First-principles data

wurtzite-type AlN(0001) layer contacted on both sides by grounded CoAl(110) electrodes, 8 cation planes thick, CsCl-type CoAl strained to fit the film, abrupt single-domain model, polarized from bottom to top, with one N vacancy in the outermost layer at the bottom interface, one per 42 Å², neutral cell, planes counted from the interface that the polarization points away from / r²SCAN+rVV10 (remark: not checked against measurements) / layer-resolved out-of-plane cation–anion polar shift (cation layer 8) 0.64 angstrom